First-principles data

At the r²SCAN level, NbPt (R-3m) (remark: doubtful) shows a mean Fermi velocity of 5.975 10⁵ m/s.
At the r²SCAN level, SrLiSn (P-6m2) (remark: doubtful) shows a mean Fermi velocity of 7.588 10⁵ m/s.
According to LDA, HfAlS2 (R-3m) (remark: doubtful) has a mean Fermi velocity of 5.620 10⁵ m/s.
According to LDA, Ag2NiAu (P4/mmm) (at 4.5 GPa) has a mean Fermi velocity of 5.080 10⁵ m/s.
At the LDA (VWN) level, Cu2AuSn (Cmmm) (on the lattice of Cu2InSn) (remark: doubtful) shows a mean Fermi velocity of 8.426 10⁵ m/s.
At the r²SCAN level, AsAlNSb (P3m1) (on the lattice of InAlNSb) (remark: doubtful) shows a mean Fermi velocity of 7.464 10⁵ m/s.
According to GGA-PBEsol, PuSi (Fm-3m) (remark: not the ground state) has a mean Fermi velocity of 1.054 10⁵ m/s, a spin polarisation near the Fermi level of 65.75 %, a largest spin moment on one atom of 4.488 μB and an energy relative to the Pnma structure of 478.2 meV/atom.
According to GGA-PBEsol, MgSc2Rh (P4/mmm) (on the lattice of MgSc2Co) (remark: doubtful) has a mean Fermi velocity of 3.201 10⁵ m/s.
According to GGA-PBEsol, MgAg2Zn (P4/mmm) (on the lattice of MgAg2Sn) (remark: doubtful) has a mean Fermi velocity of 11.57 10⁵ m/s.
At the HSE level, NiCuIn2 (P-6m2) (remark: doubtful) shows a mean Fermi velocity of 7.564 10⁵ m/s.
According to vdW-DF3-opt2, RuGe (P6_3/mmc) (started as NiAs type) (remark: doubtful) has a mean Fermi velocity of 1.953 10⁵ m/s.
According to GGA-PBEsol, ZrPo (P6_3/mmc) (+0.5% uniaxial strain along [1-100]) (remark: doubtful) has a mean Fermi velocity of 3.546 10⁵ m/s.
At the rev-vdW-DF2 level, MnTe (P4/nmm) (remark: not the ground state; doubtful) shows a mean Fermi velocity of 2.520 10⁵ m/s.
At the r²SCAN level, Ti2ZnGa (P4/mmm) (+3.6% biaxial strain in the (001) plane, other dimensions held) (remark: doubtful) shows a mean Fermi velocity of 2.522 10⁵ m/s.
At the MS1 level, Si2BGe (C2/m) (on the lattice of Si2CGe) shows a mean Fermi velocity of 8.362 10⁵ m/s.
At the optPBE-vdW level, HfTe (P4/nmm) (+3.6% biaxial strain in the (001) plane, other dimensions held) (remark: doubtful) shows a mean Fermi velocity of 2.552 10⁵ m/s.
According to GGA-PBEsol, TaMo (Fd-3m) (remark: doubtful) has a mean Fermi velocity of 6.945 10⁵ m/s.
According to r²SCAN, L12 FePd3 (remark: doubtful) has a mean Fermi velocity of 3.746 10⁵ m/s.
At the GGA-PBEsol level, CeGa (Pm-3m) shows a mean Fermi velocity of 0.991 10⁵ m/s and a largest spin moment on one atom of 0.450 μB.
According to mBEEF, RbPrSe2 (R-3m) (at 1.5 GPa) has a mean Fermi velocity of 0.633 10⁵ m/s, a spin polarisation near the Fermi level of 100 % and a largest spin moment on one atom of 1.953 μB.
At the r²SCAN level, PtPdAgIn (Pmmm) (remark: doubtful) shows a mean Fermi velocity of 6.077 10⁵ m/s.
At the WC level, tetragonal CsO2 (I4/mmm) (+2.4% biaxial strain in the (001) plane, other dimensions held) shows a mean Fermi velocity of 0.916 10⁵ m/s.
According to TM, BaZrN2 (R-3m) (+1.6% biaxial strain in the (10-10) plane) has a mean Fermi velocity of 2.715 10⁵ m/s.
According to HSE12s, In2AgSb (Amm2) has a mean Fermi velocity of 6.706 10⁵ m/s.
At the r²SCAN level, Co2AgNi (P4/mmm) (remark: doubtful) shows a mean Fermi velocity of 2.785 10⁵ m/s.
At the TM level, hcp Co (-2.4% uniaxial strain along [1-100]) (remark: doubtful) shows a mean Fermi velocity of 3.462 10⁵ m/s.
At the GGA-PBEsol level, Mn2SeTe (P3m1) (remark: not the ground state) shows a mean Fermi velocity of 1.378 10⁵ m/s, a spin polarisation near the Fermi level of -68.38 %, a shear modulus (Hill average) of 10.65 GPa, a Young's modulus (Hill average) of 29.43 GPa, an elastic constant C11 of 54.45 GPa and an elastic constant C12 of 34.16 GPa.
At the vdW-DF2 level, MgNiN (P4/mmm) shows a mean Fermi velocity of 2.854 10⁵ m/s, a shear modulus (Hill average) of 59.55 GPa, a Young's modulus (Hill average) of 153.3 GPa, an elastic constant C11 of 179.6 GPa, an elastic constant C12 of 50.84 GPa and an elastic constant C13 of 67.74 GPa.
At the r²SCAN level, B2 CoSi (-1.6% uniaxial strain along [001]) shows a mean Fermi velocity of 2.483 10⁵ m/s, a spin polarisation near the Fermi level of -66.50 %, a largest spin moment on one atom of 0.928 μB and a uniaxial stress, positive in tension of -3.993 GPa.
At the GGA-PBEsol level, rock-salt CoO (Fm-3m) (+1.6% biaxial strain in the (110) plane, other dimensions held) (remark: not the ground state) shows a mean Fermi velocity of 1.198 10⁵ m/s, a largest spin moment on one atom of 2.482 μB and a mean in-plane stress, positive in tension of 4.701 GPa. In the lab, unstrained CoO (NaCl type, Fm-3m) shows an ordered moment of 3.8 μB (for Co, extrapolated to 0 K).
At the BLYP level, hexagonal WC (P-6m2) (remark: doubtful) shows a mean Fermi velocity of 5.035 10⁵ m/s.
At the GW (G0W0 from PBEsol) level, S (Pm-3m) (remark: doubtful) shows a mean Fermi velocity of 15.47 10⁵ m/s.